Simulation summary

Mg2TeS [R3m] by r²SCAN+rVV10 => mean onsite force constant of the magnesium atoms 93 N/m, mean onsite force constant of the tellurium atoms 113 N/m, mean onsite force constant of the sulfur atoms 101 N/m
CuGeAsSe [R3m] by r²SCAN => mean onsite force constant of the copper atoms 85 N/m, mean onsite force constant of the germanium atoms 164 N/m, mean onsite force constant of the arsenic atoms 149 N/m, mean onsite force constant of the selenium atoms 150 N/m
defect chalcopyrite zinc aluminum selenide by r²SCAN => mean onsite force constant of the zinc atoms 94 N/m, mean onsite force constant of the aluminum atoms 174 N/m, mean onsite force constant of the selenium atoms 138 N/m
CuCr2S4 [Fd-3m] by r²SCAN => mean onsite force constant of the copper atoms 99 N/m, mean onsite force constant of the chromium atoms 159 N/m, mean onsite force constant of the sulfur atoms 149 N/m
BaCu2GeS4 [P3121] by r²SCAN => mean onsite force constant of the barium atoms 83 N/m, mean onsite force constant of the copper atoms 50 N/m, mean onsite force constant of the germanium atoms 240 N/m, mean onsite force constant of the sulfur atoms 133 N/m
Cs2NbF6 [P-3m1] by r²SCAN => mean onsite force constant of the cesium atoms 34 N/m, mean onsite force constant of the niobium atoms 524 N/m, mean onsite force constant of the fluorine atoms 93 N/m
CuTaO3F [P-1] by r²SCAN => mean onsite force constant of the copper atoms 222 N/m, mean onsite force constant of the tantalum atoms 632 N/m, mean onsite force constant of the oxygen atoms 269 N/m, mean onsite force constant of the fluorine atoms 116 N/m
Ca3MgS4 [P4/mmm] by r²SCAN => mean onsite force constant of the calcium atoms 101 N/m, mean onsite force constant of the magnesium atoms 41 N/m, mean onsite force constant of the sulfur atoms 96 N/m
CuBSe2 [C2/m] by r²SCAN => mean onsite force constant of the copper atoms 93 N/m, mean onsite force constant of the boron atoms 258 N/m, mean onsite force constant of the selenium atoms 142 N/m
MgScRhO4 [Imma] by r²SCAN => mean onsite force constant of the magnesium atoms 183 N/m, mean onsite force constant of the scandium atoms 256 N/m, mean onsite force constant of the rhodium atoms 462 N/m, mean onsite force constant of the oxygen atoms 220 N/m
CoMoO3(SeO3)·H2O [P-1] by r²SCAN+U => mean onsite force constant of the cobalt atoms 162 N/m, mean onsite force constant of the molybdenum atoms 764 N/m, mean onsite force constant of the hydrogen atoms 250 N/m, mean onsite force constant of the selenium atoms 540 N/m, mean onsite force constant of the oxygen atoms 296 N/m
Ca2YMoO6 [P21/c] by r²SCAN+U => mean onsite force constant of the calcium atoms 117 N/m, mean onsite force constant of the yttrium atoms 255 N/m, mean onsite force constant of the molybdenum atoms 480 N/m, mean onsite force constant of the oxygen atoms 174 N/m
rock-salt MnO [Fm-3m] by r²SCAN+U => mean onsite force constant of the manganese atoms 128 N/m, mean onsite force constant of the oxygen atoms 121 N/m
NiZr2S4 [Cm] by r²SCAN => mean onsite force constant of the nickel atoms 116 N/m, mean onsite force constant of the zirconium atoms 168 N/m, mean onsite force constant of the sulfur atoms 152 N/m
LaBiO4 [C2/c] by r²SCAN => mean onsite force constant of the lanthanum atoms 187 N/m, mean onsite force constant of the bismuth atoms 422 N/m, mean onsite force constant of the oxygen atoms 156 N/m
BiSb3Te6 [R-3m] by r²SCAN+rVV10 => mean onsite force constant of the bismuth atoms 73 N/m, mean onsite force constant of the antimony atoms 65 N/m, mean onsite force constant of the tellurium atoms 65 N/m